Simulation summary

Within r²SCAN+rVV10, ClO3Sc4Ge4F27 (space group P1) is found to have a G-modulus of 22 GPa and an E of 54 GPa.
Within r2SCAN meta-GGA, Al2ScN3 (space group Imm2) is found to have a theoretical density of 3.59 g cm⁻³, a formation energy ΔEcp relative to the most competing phases of 50 meV atom⁻¹ and an E_coh of 6.03 eV/atom.
BaV3NS4 (space group Pmmn) was studied in r2SCAN meta-GGA, where its magnetic moment equals 0.00 μB per atom.
Within r2SCAN meta-GGA, AgBa2C (space group C2/m) (remark: the magnetic order is undecided) is found to have a maximum local magnetic moment of 0.04 μ_B, a saturation magnetization of 0.03 T and an absolute spin polarisation at the Fermi level of 3 %.
Within HSE06 hybrid DFT, Fe(CH6N3)2(SO4)2F (space group C2/c) is found to have a computed VBM–CBM gap of 3.27 eV.
Within r2SCAN meta-GGA, Fe3Ge2 (space group P-6m2) is found to have a cell volume per atom of 13.8 Å³/atom.
Co2TaHf (space group Fm-3m) (double counting: fixed, bands: r2scan, kelvin: 600) was studied in r²SCAN+DMFT at 600 K with a fixed double counting, paramagnetic, where its DMFT spectral gap in the paramagnetic state equals 0.0 eV, its largest long-lived local moment along one axis in paramagnetic DMFT equals 0.51 μ_B and its maximum DMFT instantaneous local moment √⟨m_z²⟩ equals 1.48 μ_B.
Within r2SCAN meta-GGA, Ag3Ge2 (space group Pmma) is found to have a cell volume per atom of 19.6 Å³/atom.
Within r2SCAN meta-GGA, FeB3 (space group P21/m) is found to have a compression modulus of 283 GPa.
Within the RPA on formation and cohesion (on r²SCAN's orbitals), GaCuCl4 (space group I-4) is found to have a compound formation energy from RPA total energies of -1.11 eV/atom and an atomisation energy per atom within the random phase approximation (RPA) of 2.89 eV/atom.
TaAs3 (space group C2/m) was studied in r2SCAN meta-GGA, where its compression modulus equals 116 GPa.
Within DFT (PBEsol), LaFeZn2Ga4 (space group P-4m2) is found to have a cell volume per atom of 17.7 Å³/atom.
AlMgSr2N3 (space group P-1) was studied in r2SCAN meta-GGA, where its ΔEf equals -1.07 eV/atom.
FePd5Si3 (space group Amm2) was studied in r2SCAN meta-GGA, where its compression modulus equals 181 GPa.
Mo2NiO6 (space group P4_2/mnm) was studied in HSE06 hybrid DFT, where its cell volume per atom equals 10.6 Å³/atom.
BeNiFe2Sc4 (space group R-3m) was studied in DFT (PBEsol), where its compression modulus equals 97 GPa.
AgHf2O6B (space group P2_1/c) was studied in HSE06 hybrid DFT, where its magnetic moment equals 0.00 μB per atom.
Within r2SCAN meta-GGA, GaZn2MgN3 (space group R3m) is found to have a cell volume per atom of 11.7 Å³/atom.
Within r²SCAN+rVV10, Na2TeI6 (space group P312) is found to have a theoretical density of 4.23 g cm⁻³, a formation energy ΔEcp relative to the most competing phases of 33 meV atom⁻¹ and an E_coh of 2.20 eV/atom.
Fe5B12N12Se2S3 (space group P1) was studied in r2SCAN meta-GGA, where its maximum local magnetic moment equals 3.03 μ_B, its saturation magnetization equals 0.00 T and its energy gain of the FM state over the most stable alternative spin configuration equals -274.9 meV per magnetic atom.
Within r²SCAN+rVV10, GeSb2Se5 (space group C2/m) is found to have a cell volume per atom of 28.3 Å³/atom.
Within r2SCAN meta-GGA, Ba2V5Sb5 (space group I4/m) (remark: the magnetic order is undecided) is found to have a maximum local magnetic moment of 2.51 μ_B, a saturation magnetization of 0.00 T, an absolute spin polarisation at the Fermi level of 0.00 % and an energy gain of the FM state over the most stable alternative spin configuration of -3 meV per magnetic atom.
Within r²SCAN+U, HfNi2BaO6 (space group Pmna) is found to have a magnetic moment of 0.00 μB per atom.
a BaSe2S(311) slab (space group Cmm2) was studied in r²SCAN+rVV10, where its surface energy γ equals 0.57 J m⁻².